DFT results

We ran r²SCAN on WMoGe2Si2 (110) [C2/m, #12] (12.0 Å thick layer) and found that its density of states within about 0.2 eV of the Fermi level is 0.428 states/eV per atom.
We ran GGA-PBE on a (10-10)-oriented slab of AuCuSn2 (≈8 Å thick, Sn → Ag substitution at the outermost Sn sites) and found that its density of states within about 0.2 eV of the Fermi level is 0.344 states/eV per atom.